* diamond cubic silicon, substitutional N next to substitutional Pt (N(Si)–Pt(Si)), charge 0, spin 1/2, about C1 symmetry, nucleus: Si with 4 Si at 2.35 to 2.38 Å, 3.81 Å from the atom with the most spin: DD-PBE0 on HSE06 geometries (remark: this charge is never the stable one) local spin population from Voronoi analysis 0.039 electrons